With the study of a defect in DD-RSH-CAM (with r2SCAN's lattice and size correction), we obtain for a V_Si center in tetragonal Be2GeSiN4 (I-4) an EC − ED (DD-RSH-CAM) of 2.83 eV, a defect acceptor ionization energy EA − EV from DD-RSH-CAM of 2.80 eV and a DD-RSH-CAM energy separation between the deepest defect level and the nearer of the VBM and CBM of 2.76 eV.
With r2SCAN+rVV10, we obtain for MgIn2GeN4 (Pmn21) a crystal density of 5.89 g/cc, a decomposition energy ΔEd (compound minus competing phases) of 12 meV atom⁻¹ and an atomisation energy per atom of 4.25 eV per atom.
Calculations on the (11-3) surface of Ca2Pd2Sb (C2/c) with r2SCAN yield a specific surface energy of 0.86 J/m2.
Calculations on Rb2Ca(SeO3)2 (R-3m) with HSE06 yield a calculated smallest direct gap of 6.01 eV, a calculated band gap with SOC of 5.95 eV, a crystal density of 3.90 g/cc and a decomposition energy ΔEd (compound minus competing phases) of -18 meV atom⁻¹.
Calculations on orthorhombic HgCdAsCl (Pmma) with r2SCAN+rVV10 yield a crystal density of 6.07 g/cc, a decomposition energy ΔEd (compound minus competing phases) of 36 meV atom⁻¹ and an atomisation energy per atom of 2.16 eV per atom.
Calculations on the (0001) face of trigonal ZrAl4C4 (P-3m1) with r2SCAN yield a specific surface energy of 1.20 J/m2.
Calculations on tetragonal Be2SnGeAs4 (I-4) with G0W0 from r2SCAN (with r2SCAN's spin-orbit coupling added) yield a calculated minimum direct band gap (G0W0+SOC) of 1.70 eV and a calculated offset of the smallest direct gap above the band gap in G0W0 with SOC of 0.29 eV.
Calculations on hexagonal Sm3WO6(BO3) (P63) with r2SCAN yield a crystal density of 7.50 g/cc and a decomposition energy ΔEd (compound minus competing phases) of -15 meV atom⁻¹.
With r2SCAN+rVV10, we obtain for monoclinic Mn2VO5 (C2/c) a crystal density of 4.16 g/cc, a decomposition energy ΔEd (compound minus competing phases) of 34 meV atom⁻¹ and an atomisation energy per atom of 5.58 eV per atom.
With r2SCAN+rVV10, we obtain for hexagonal GeSb2Te4 (R-3m) a K0 of 34 GPa.
Calculations on monoclinic CaCd2Te3 (Cc) with r2SCAN+rVV10 yield a formation energy of -0.85 eV per atom.
When Lu2O3 (Ia-3) is measured, the density is 9.41 g/cm³. With r2SCAN, we obtain for monoclinic Lu2O3 (C2/m) a crystal density of 10.28 g/cc, a decomposition energy ΔEd (compound minus competing phases) of 43 meV atom⁻¹ and an atomisation energy per atom of 7.25 eV per atom.
With PBEsol, we obtain for monoclinic Ti5VC5 (C2/m) a net magnetization of 0.00 μB/atom.
With r2SCAN+rVV10, we obtain for monoclinic K2SnBr6 (P21/c) a net magnetization of 0.00 μB/atom.
With a search for surface states (r2SCAN), we obtain for BeGa2S4 (I-4) a calculated part of the energy gap Eg taken up by surface states of 0.90 eV, a calculated in-gap extent of occupied surface states above the bulk VBM of 0.84 eV and a calculated extent of unoccupied surface states into the band gap of 0.06 eV.
Calculations on orthorhombic LiGaS2 (Pna21) with r2SCAN+rVV10 yield an electron band mass of 0.47 m_0.